First-principles data

chlorine substituting for oxygen in amorphous gallium zinc oxide with Ga:Zn = 5:1, site: O, original bonds: O–Ga 1.79 Å, O–Ga 1.88 Å, O–Ga 1.91 Å by HISS (remark: a learned potential made the glass; not checked against measurements; one site in one model) => reaction energy for filling the oxygen vacancy with ½Cl2 (charge state 0 → +1, Fermi level at the CBM, negative if favorable) 0.43 eV
fluorine substituting for oxygen in amorphous gallium zinc oxide with Ga:Zn = 1:2, parent site O, CN = 3: Ga (1.77 Å), Zn (1.90 Å), Zn (1.96 Å) by HSE (remark: a learned potential made the glass; not checked against measurements; one site in one model) => reaction energy for filling the oxygen vacancy with ½F2 (charge state 0 → +1, Fermi level at the CBM, negative if favorable) -3.75 eV, reaction energy for filling the oxygen vacancy with ½F2 (charge state +2 → +1, Fermi level at the CBM, negative if favorable) -5.33 eV